Calculated properties

Crystal  Symmetry  Case  Theory  Remark  ω<sub>max</sub>(Γ) [1/cm]
Ba6SnPbO2  Fm-3m  -  PBE  without LO-TO splitting  281
SbInSe<sub>2</sub>Te  -  ultrathin sheet  PET-OMat-S+D3(BJ) (machine-learned potential)  without LO-TO splitting  190
Cd2AsCl  R3m  +0.8% biaxial strain in the (0001) plane  PBEsol  without LO-TO splitting  208
ordered Mg<sub>0.5</sub>Zn<sub>0.5</sub>O  P3m1, No. 156  +1% biaxial strain parallel to (0001)  optB88-vdW  without LO-TO splitting  526